Computed values

crystal	functional	total energy change from the initial state [eV]
Si: silicon with 1 C, 1 F and 1 H added, and 3 Si removed, in charge state −1, structure 7b1064	PBEsol	-1.84
polar o-phase HfO2 with 1 extra C, 1 extra Ti, 1 extra H, 1 missing Hf and a net charge of +1 (model 277719)	PBEsol	1.19
SiC: 4H-SiC with 3 C removed, structure 30fa9c	PBEsol	-0.18
SiO2: α-quartz with 1 N, 2 Na and 2 H added, and 1 O removed, in charge state +1, structure 1f75c6	PBEsol	-2.54